PBEsol gives the (100) tetragonal TlGaTe2 surface (I4/mcm) (t_film = 4.2 Å) a surface energy of 0.25 J/m².
LDA gives a two-dimensional structure of orthorhombic PbBr2 (Pnma) (N = 3 layers) an electron affinity of 4.67 eV.
PBEsol predicts that a neutral As monovacancy (VAs) in orthorhombic AlAs (Cmc2_1) ((10-10)-oriented, in-plane biaxial strain of -1%, supercell size 32 atoms) has a mean outward shift of the defect site's first shell of neighbours of -0.323 Å and a largest shift of a host atom of 0.505 Å.
MACE-MPA-0 (machine-learned potential) predicts that the (010) monoclinic PdNiSi2 surface (P2_1/m) (t_film = 5.1 Å) has a surface energy of 1.51 J/m².